DFT results

1. α-Al2O3 (R-3c), interstitial Rh, net spin 0 μB at charge -1 and 1 μB at charge -2: DD-r2SCAN (remark: the same atoms are lower as another defect; such values missed their lab check) E_abs for electron photoemission to the conduction band from q = -2 (vertical) 3.19 eV, photon energy of vertical emission on hole capture at charge -2, if radiative 6.96 eV
2. Ni2Al3 (P-3m1), Ni lattice sites left vacant at random, concentration 15% on the nickel sublattice, 6.0 per 100 sites overall: LDA on PBEsol geometries density of states at the Fermi level 0.30 states/(eV atom)
3. gas-phase dissociative ionization e⁻ + Ti(NHMe)(OMe)3 → Ti(OMe)3⁺ + NHMe + 2 e⁻: r2SCAN-D4//ωB97X-D3(BJ) (remark: not checked against measurements) thermochemical threshold at 0 K 9.62 eV
4. an isolated pair of neutral Mn and Rb atoms, lowest electronic state found, relative to the separate atoms: scalar-relativistic CCSD(T) (remark: not checked against measurements) interaction energy ΔE_int at 1.4 Å 23.62 eV, interaction energy ΔE_int at 1.8 Å 6.439 eV, interaction energy ΔE_int at 2.6 Å 1.385 eV, interaction energy ΔE_int at 2.8 Å 0.811 eV, interaction energy ΔE_int at 3 Å 0.423 eV, interaction energy ΔE_int at 3.25 Å 0.131 eV
5. In-Ga-O in the amorphous phase (In:Ga at. ratio 3:1), O atom (bonded to 3 In; 3.29 Å from the defect) at an O vacancy (charge 0; the missing O was bonded to 3 In and 1 Ga; nearest metals Ga at 1.6 Å, In at 1.9 Å, In at 2.4 Å, In at 2.5 Å and In at 3.7 Å): DFT (r2SCAN) (remark: such values missed their lab check; a learned potential made the glass) ¹⁷O C_Q 2.66 MHz, quadrupolar asymmetry parameter ηQ 0.51
6. gas-phase electron-impact dissociative ionization TaH2F + e⁻ → H⁺ + TaHF + 2e⁻: B2GP-PLYP-D3(BJ)//ωB97X-D3(BJ) (remark: not checked against measurements; a ground state's spin is unsure) thermochemical threshold at 0 K 16.85 eV
7. (42-63) twin grain boundary in WC-structure TaN: DFT (r2SCAN) (remark: not checked against measurements; a lower structure may exist) σGB (grain boundary energy) 3.220 J/m2, excess volume per unit area 0.53 Å
8. RuAl (Pm-3m), free-standing (110) slab, 1.05 nm thick,, slab of 5 atomic layers, ordered F adlayer (7.9 atoms/nm²) on the top surface, 300 K, transport along [001]: RPBE on rescaled r2SCAN geometries (remark: not checked against measurements; functionals differ widely on its moments) ballistic-limit G/W (chemical potential shift Δμ = -0.2 eV) 16.9 G₀/nm, ballistic-limit G/W (chemical potential shift Δμ = -0.1 eV) 15.7 G₀/nm, ballistic-limit G/W (chemical potential shift Δμ = +0.1 eV) 12.9 G₀/nm, ballistic-limit G/W (chemical potential shift Δμ = +0.2 eV) 12.3 G₀/nm
9. bare TiN(100) versus amorphous Si3N4 with 4.3 NH2 and 4.3 NH per nm², initial uptake of (2,4-dimethylpentadienyl)(ethylcyclopentadienyl)ruthenium after the inhibitor butanal (100 Pa; a layer with a one-molecule gap in each cell wherever it stays), precursor at 10 Pa: transition-state theory on optB88-vdW//r2SCAN+rVV10 (no better than guessing on published processes) (remark: r2SCAN+rVV10 missed its lab check on sticking probabilities; first steps on ideal surfaces, not a film's selectivity; one patch of a glass that a learned potential made; the slab has a lower form; this approach missed its lab check on selectivity; uptake on Si3N4 may be too low; uptake on TiN(100) may be too low) decades of uptake selectivity, TiN(100) over Si3N4, at 250 °C -31.8, decades of uptake selectivity, TiN(100) over Si3N4, at 350 °C -27.7
10. elementary step Al(CH3)Cl* + * → Al(CH3)* + Cl* on Cu(111): harmonic transition-state theory on RPBE//rev-vdW-DF2 (remark: the saddle has no imaginary mode on a rigid slab) log₁₀ of the forward rate constant kf (s⁻¹) at 200 °C 8.5, log₁₀ of the forward rate constant kf (s⁻¹) at 300 °C 9.2, log₁₀ of the forward rate constant kf (s⁻¹) at 400 °C 9.7, base-10 logarithm of the per-site reverse rate constant in s⁻¹ at 300 °C and unit coverages 12.0
11. Si3N4 (P6_3/m), isostructural with β-Si3N4, shear plane (01-10), shear direction [2-1-10], remaining stresses relaxed: DFT (r2SCAN) relative volume change at 19.2% shear strain -1.7 %, relative volume change at 20.1% shear strain -2.0 %
12. Ni3Al4 (Ia-3d): rev-vdW-DF2 nearest-neighbor Al-Al distance 2.646 Å, shortest Al-Ni interatomic distance 2.442 Å, nearest-neighbor Ni-Ni distance 2.779 Å
13. reaction Ti(N(CH3)2)2(NH)Cl2* → Ti(N(CH3)2)2(NH)Cl* + Cl* on N/Ti-terminated TiN(100): rev-vdW-DF2 (remark: this method puts whole depositions too far uphill) reaction energy with each species adsorbed separately -0.22 eV
14. ligand-transfer intermediate in the gas-phase reaction NbCl5 + Al(C2H5)3 → Nb(C2H5)Cl4 + Al(C2H5)2Cl, spin singlet, original and newly formed bonds coexisting: ωB97X-D3(BJ) Nb–Cl distance (bond broken in the reaction) 2.54 Å, MBO of the Nb–Cl bond that breaks in the reaction 0.63, Al–C distance (bond broken in the reaction) 2.16 Å, MBO of the Al–C bond that breaks in the reaction 0.43, Nb-C internuclear distance for the bond formed in going from reactants to products 2.37 Å, Nb–C Mayer BO (bond made in the reaction) 0.67
15. P-doped Ge (Fd-3m, 8.1×10²⁰ cm⁻³, 1.85 at.% substitutional P), neutral dopants on a regular lattice, r2SCAN cell of the dopant-free crystal, SOC off, L valley used for the CBM: TASK on r2SCAN geometries (remark: not checked against measurements; the band is ill-defined at some k-points; the Fermi level is uncertain; the sampled k-points may miss some valleys) Fermi level position above the CBM 0.464 eV
16. the gas-phase reaction Sn(dmamp)2 + NH3 → Sn(NH2)(dmamp) + Hdmamp, dmamp: 1-dimethylamino-2-methyl-2-propoxo: ωB97M(2)//PBE0-D3(BJ) (remark: not checked against measurements; the saddle lies below the separated products; the barrier from the reactants' complex may be much higher) apparent enthalpy barrier of the single step at 298 K, relative to infinitely separated reactants 64.2 kJ mol⁻¹
17. CoSi (P2_13), free-standing wire, 0.65 nm across and running along [100],, 14 atoms per unit cell, composition Co7Si7: RPBE on rescaled r2SCAN geometries (remark: this method missed its lab check on elements' work functions; partly reconstructed from the ideal cut) work function 4.55 eV
18. gas-phase dissociation MoCl5(SMe2) → MoCl5 + Me2S: B2GP-PLYP-D3(BJ)//ωB97X-D3(BJ) (remark: not checked against measurements) bond dissociation energy (BDE) at 0 K 1.00 eV
19. bare W(110), reaction Ru(EtCp)2 → C14H17Ru* + H* (by C-H scission; Ru(EtCp)2 = bis(ethylcyclopentadienyl)ruthenium) at a full inhibitor layer of butanal (bound by butanal → C4H7O* + ½ H2; 4.0 per nm²), less one molecule per cell,, 1.48 nm² cell: rev-vdW-DF2//r2SCAN+rVV10 (remark: not checked against measurements) apparent barrier (transition state vs. separated reactants) -0.02 eV, Ea from the adsorbed state 0.79 eV, ΔETS, inhibited minus uninhibited surface, each at its best site 3.43 eV, adsorbed-product state energy with respect to the isolated reactants -0.78 eV
20. monoclinic ZrO2 (P2_1/c), complex of a substitutional carbon impurity at the oxygen site and an interstitial hydrogen atom, charge 0, spin 1/2, on the O site with 3 Zr at a mean 2.09 Å, about C1 symmetry, nucleus: O with 3 Zr at 2.06 to 2.16 Å, 2.9 Å from the atom with the most spin: hybrid DFT (HSE06) (remark: this charge is never the stable one) ¹⁷O A-tensor eigenvalue of smallest magnitude -5.14 MHz, principal component of A(¹⁷O) with the second-largest magnitude -5.28 MHz, ¹⁷O HFC principal value Aii (greatest in magnitude) -18.7 MHz, core contribution to the ¹⁷O Fermi contact term 3.55 MHz
21. slab model of the orthorhombic Pca21 Hf0.5Zr0.5O2 (010) surface (free-standing, 6 cation layers), polar c axis, alternating Hf/Zr planes, 1 × (O → NH) per 27 Å² surface cell on each side: one-shot HSE06 on r2SCAN+rVV10 orbitals and geometries (remark: not checked against measurements; sensitive to the arrangement of H) ionisation potential shift relative to the clean slab (measured from the bulk valence band maximum, averaged over the two faces) -0.85 eV
22. clean amorphous InGaZnO4 surface, surface Zn atom (bonded to 2 O, and to C of the adsorbate; 1.4 Å below the adsorbate-free surface's top heavy atom) beside the adsorbed product of the step AlMe2* → AlMe* + Me* (earlier: AlMe3 monomer dissociates at its bond to Me), coverage 0.86 × 10¹⁴ cm⁻²: HSE06 ΔSCF on r2SCAN+rVV10 geometries (remark: its lab check passed, but had no case like this; one small patch, and a learned potential made the glass; its calibration, in a metal, may not carry over; the product may have lower forms) Zn 2p3/2 core-level binding energy (CLBE, from the surface's pre-adsorption vacuum level, aligned to one measured peak) 1027.58 eV
23. interstitial H2 molecule in a-InGaO with In:Ga = 2:1: HSE06 (relaxed in HSE06) (remark: a learned potential made the glass; not checked against measurements) scatter (one standard deviation) among sites beside voids of the lowest single-step reaction barrier from H2 to one H on a metal atom and an OH group in charge state 0 0.25 eV, std. dev. among sites neighboring voids of the lowest single-hop Ea for H2 migration (charge 0) 0.36 eV
24. bare Ru(0001), reaction Ru(tmm)(CO)3 → Ru(tmm)(CO)2* + CO* (Ru(tmm)(CO)3 = tricarbonyl(trimethylenemethane)ruthenium) at a full inhibitor layer of 1,2,4-triazole (bound by triazole → C2H3N3*; 3.8 per nm²), less one molecule per cell,, 1.57 nm² cell: r2SCAN+rVV10 (remark: not checked against measurements; the inhibitors move aside, over an unknown barrier) adsorbed-product state energy with respect to the isolated reactants -2.21 eV